First-principles data

Crystal; Case; Functional; Remark; Initial-state O 1s binding-energy shift (relative to its element's mean in the defect-free film) [eV]; Initial-state O 1s binding-energy shift (relative to the same atom without the defect) [eV]
InGaZnO₄ in the amorphous state; "O atom (bonded to 1 In, 1 Ga and 1 Zn; 2.53 Å from the defect) at an O vacancy holding one H (charge -1; as H on metal; the missing O was bonded to 1 In, 1 Ga and 1 Zn; nearest metals Ga at 1.7 Å, Zn at 1.7 Å, In at 2.4 Å, Ga at 2.6 Å and In at 2.9 Å)"; r2SCAN meta-GGA; "not checked against measurements; a learned potential made the glass; it may ionize in a larger cell; metals trap two of the electrons, and in HSE06 such forms are almost never as stable as charge +1; without the cell's charged background, about 0.2 eV higher per unit of positive charge; with the core hole its sign may differ"; 0.08; -0.21